Calculated properties

At the r2SCAN meta-GGA level, SnNi8 in #139 shows a perceptual lightness L* of 84, an a* value of 0.00, a b* coordinate in CIELAB colour space of 4 and a CIELAB chroma of 4.
At the r2SCAN meta-GGA level, Ir2Y3Ge4 in #12 shows a ⟨V_Bader⟩(Y) of 15.0 Å³, a ⟨V_Bader⟩(Ir) of 25.6 Å³ and a ⟨V_Bader⟩(Ge) of 20.9 Å³.